DFT results

With DFT-HSE06, we obtain for ordered Ga0.6Al0.4As0.2P0.6Sb0.2 in C2, No. 5 an energy of mixing from Ga3Al2P4Sb and Ga3Al2As4Sb in the Imm2 structure of 2.737 meV/atom.

With GFN1-xTB (tight binding), we obtain for ordered Ga0.6Al0.4As0.6P0.2Sb0.2 in C2, No. 5 an energy of mixing from Ga3Al2P4Sb and Ga3Al2As4Sb in the Imm2 structure of -7.228 meV/atom.